Calculated properties

compound; functional; remark; result
single Ga atom adsorbed on Al(111); r2SCAN+rVV10; this method missed its lab check on barriers; E_d (hopping, easiest direction) 0.058 eV
a single Pt adatom on monolayer h-BN under 1.5% of biaxial tension; PBEsol; the same calculation in r2SCAN+rVV10 missed its lab check on barriers; E_d (hopping, easiest direction) 0.807 eV
a single Ta adatom on Ir(111) under 1.5% of biaxial compression; PBEsol; not checked against measurements; E_d (hopping, easiest direction) 0.551 eV
single Al_ad on Si(111) with all top-layer Si atoms singly F-terminated; r2SCAN+rVV10; "this method missed its lab check on barriers; may depend on the cell and k-mesh; an idealized termination"; E_d (hopping, easiest direction) 0.032 eV
single Ni atom adsorbed on Au(111); r2SCAN+rVV10; this method missed its lab check on barriers; "E_d (hopping, easiest direction) 0.108 eV; exchange diffusion barrier with a surface atom 0.684 eV"
single Fe atom adsorbed on W(100); RPBE; the same calculation in r2SCAN+rVV10 missed its lab check on barriers; "E_d (hopping, easiest direction) 1.082 eV; adatom migration barrier for hopping in the second most favourable direction 1.082 eV; exchange diffusion barrier with a surface atom 1.682 eV"
one Fe adatom on 4H-polytype SiC(0001) with every top Si capped by one H; HSE06//r2SCAN+rVV10; the same calculation in r2SCAN+rVV10 missed its lab check on barriers; E_d (hopping, easiest direction) 0.637 eV
Ag adatom on single-layer 1T-SnS2; PBEsol; the same calculation in r2SCAN+rVV10 missed its lab check on barriers; E_d (hopping, easiest direction) 0.329 eV
Ir/Ag(111) (single adatom, 3% biaxial tensile strain); RPBE; "not checked against measurements; the search for paths was incomplete; a saddle lies slightly off the traced path; functionals disagree on its spin"; "E_d (hopping, easiest direction) 0.079 eV; exchange diffusion barrier with a surface atom 0.153 eV"
a single Co adatom on bare TaC(100); rev-vdW-DF2; "the same calculation in r2SCAN+rVV10 missed its lab check on barriers; functionals disagree on its spin"; E_d (hopping, easiest direction) 0.099 eV
single Ge atom adsorbed on Rh(111); RPBE; the same calculation in r2SCAN+rVV10 missed its lab check on barriers; E_d (hopping, easiest direction) 0.191 eV
lone W adatom on the Mn-alloyed Mo(110) surface, with Mn in 25% of top-layer sites; RPBE; "not checked against measurements; the added element's arrangement is assumed"; "E_d (hopping, easiest direction) 0.893 eV; exchange diffusion barrier with a surface atom 1.723 eV"
a single Ni adatom on bare ZrN(100); rev-vdW-DF2; "the same calculation in r2SCAN+rVV10 missed its lab check on barriers; the program warned about an electronic state"; E_d (hopping, easiest direction) 0.596 eV